Crystal & Space group & System & Functional & Remark & Result \\
\hline
O1-NiO2 & P-3m1 & C-on-O substitution (C(O)), μ_i fixed by the host's decomposition phases & r2SCAN+rVV10 with HSE06 band edges & further charges may be stable & formation energy with Fermi level at valence band top (charge 0) 9.75 eV; formation energy with Fermi level at valence band top (charge -1) 11.56 eV; formation energy with Fermi level at valence band top (charge -2) 14.81 eV \\
Cd2SeS & P3m1 & Cr-on-Cd substitution (Cr(Cd)), Wyckoff position 1b at (1/3, 2/3, 0.48) & r2SCAN+rVV10 with HSE06 band edges & - & emission width at 300 K (hole capture at charge 0) 0.30 eV \\
Cu2CdSiSe1.5S2.5 & Pmn21 & configurationally random alloy & r2SCAN meta-GGA & - & mean nearest neighbour distances (Cu–Se) 2.43 Å; mean nearest neighbour distances (Cu–S) 2.30 Å; mean nearest neighbour distances (Cd–Se) 2.64 Å; mean nearest neighbour distances (Cd–S) 2.57 Å; mean nearest neighbour distances (Si–Se) 2.29 Å; mean nearest neighbour distances (Si–S) 2.15 Å \\
SiC & P63mc & O migration by the interstitial mechanism, 4H, charge 0 & HSE06 hybrid DFT & - & migration barrier (within the (0 0 1) plane) 3.15 eV \\
PbAs2O6 & P-31m & Si-on-As substitution (Si(As)) & r2SCAN with HSE06 band edges & further charges may be stable & emission width at 300 K (electron capture at charge 0) 0.74 eV \\
SrCoF5 & C2/c & (100) surface, ending in F over F and SrCoF & r2SCAN+U & - & outer atoms move out from slab middle (F) -0.02 Å \\
Ti9Se2 & Pbam & dilute Pt impurity & r2SCAN meta-GGA & it replaces Ti; with a chemical potential of 0.0 eV for the replaced atom & heat of solution from its element -2.01 eV \\
GeVTe6 & C2/m & (20-1) surface, ending in Te over Te and Te & r2SCAN+rVV10 & - & outer atoms move out from slab middle (Te) 0.02 Å \\
Ca4AlN & Cmcm & - & r2SCAN+rVV10 & - & exfoliation energy 60.6 meV/Å²; exfoliation energy 177 meV/atom; exfoliation energy from a better stacking 62.1 meV/Å²; layer states at Fermi level 0.52 per eV per atom; layer work function 2.79 eV \\
Dy4B4O11F2 & C2/c & (100) surface plane, O-terminated, with B2O beneath, from the bulk band edges & r2SCAN meta-GGA & 4f levels left out & ionization potential 7.57 eV \\
BiScO4 & Cmmm & self-trapped electron & r2SCAN meta-GGA & no self-trapped carrier was found & trapping energy 0.00 eV \\
Li2ZnSiO4 & P21/c & (021) surface, ending in 2 Li over 2 O & r2SCAN meta-GGA & - & filled surface states above valence top 0.70 eV; empty surface states below conduction bottom 0.43 eV; tensile surface stress averaged over directions -0.1 N/m \\